r²SCAN+rVV10 predicts that one chlorine atom on suspended graphene containing a single carbon vacancy (where it lands) has a maximum guest harmonic frequency in the rigid-sheet approximation of 407 cm-1, a harmonic frequency of the adsorbate's 2nd highest mode (frozen substrate) of 180 cm-1 and a harmonic frequency of the adsorbate's 3rd highest mode (substrate held fixed) of 152 cm-1. r²SCAN+rVV10 gives an isolated sulfur atom on freestanding graphene with a one-ring, six-atom nanopore whose 6 rim carbons are replaced by oxygen (at the transition state for passing through) (remark: within the noise) a harmonic wavenumber of the guest with the sheet held still (3rd highest mode, negative if imaginary) of -52 cm-1. r²SCAN+rVV10 predicts that one NH3 molecule on free-standing monolayer h-BN with a ten-atom hole (two fused rings) whose 8 rim atoms each carry one H (the relaxed defect's two sides differ, and one is called the upper, at the transition state for passing through) (remark: a lower path may be missing; within the noise) has a harmonic wavenumber of the guest with the sheet held still (11th highest mode, negative if imaginary) of -27 cm-1. r²SCAN+rVV10 predicts that one HCl molecule + free-standing holey graphene (ten-atom vacancy of two fused rings, 8 rim atoms each decorated with a single H) (at the transition state for passing through) has a maximum guest harmonic frequency in the rigid-sheet approximation of 2873 cm-1, a harmonic frequency of the adsorbate's 2nd highest mode (frozen substrate) of 304 cm-1, a harmonic frequency of the adsorbate's 3rd highest mode (substrate held fixed) of 209 cm-1 and a harmonic wavenumber of guest mode 4 in descending order of frequency (sheet held fixed) of 146 cm-1. r²SCAN+rVV10 predicts that one Ar atom on free-standing monolayer h-BN with a divacancy (at the transition state for passing through) (remark: bonds of the sheet break open) has a maximum guest harmonic frequency in the rigid-sheet approximation of 334 cm-1 and a harmonic frequency of the adsorbate's 2nd highest mode (frozen substrate) of 321 cm-1. r²SCAN+rVV10 predicts that a single CH4 molecule on pristine free-standing 2D SiO2 (hexagonal bilayer) (at the transition state for passing through) has a harmonic wavenumber of guest mode 7 in descending order of frequency (sheet held fixed) of 1377 cm-1, a harmonic wavenumber of guest mode 8 in descending order of frequency (sheet held fixed) of 1350 cm-1, a harmonic wavenumber of guest mode 9 in descending order of frequency (sheet held fixed) of 1326 cm-1, a harmonic wavenumber of guest mode 10 in descending order of frequency (sheet held fixed) of 525 cm-1, a harmonic wavenumber of guest mode 11 in descending order of frequency (sheet held fixed) of 473 cm-1 and a harmonic wavenumber of guest mode 12 in descending order of frequency (sheet held fixed) of 388 cm-1. r²SCAN+rVV10 predicts that one He atom on free-standing graphene with a single C vacancy (at the transition state for passing through) has a maximum guest harmonic frequency in the rigid-sheet approximation of 1493 cm-1, a harmonic frequency of the adsorbate's 2nd highest mode (frozen substrate) of 781 cm-1 and a ν‡ along the reaction coordinate (sheet held fixed) of 323 cm-1. r²SCAN+rVV10 predicts that one He atom on free-standing monolayer h-BN with a triangular nine-atom hole (six B and three N) whose 9 rim atoms each carry one H (at the transition state for passing through) has a maximum guest harmonic frequency in the rigid-sheet approximation of 135 cm-1 and a ν‡ along the reaction coordinate (sheet held fixed) of 118 cm-1. r²SCAN+rVV10 gives one Cl atom on free-standing monolayer h-BN with a divacancy (at the transition state for passing through) (remark: bonds of the sheet break open) a maximum guest harmonic frequency in the rigid-sheet approximation of 497 cm-1 and a harmonic frequency of the adsorbate's 2nd highest mode (frozen substrate) of 442 cm-1. r²SCAN+rVV10 gives one Ar atom on free-standing graphene with a divacancy whose 4 rim atoms are replaced by N (at the transition state for passing through) a maximum guest harmonic frequency in the rigid-sheet approximation of 410 cm-1, a harmonic frequency of the adsorbate's 2nd highest mode (frozen substrate) of 281 cm-1 and a ν‡ along the reaction coordinate (sheet held fixed) of 162 cm-1.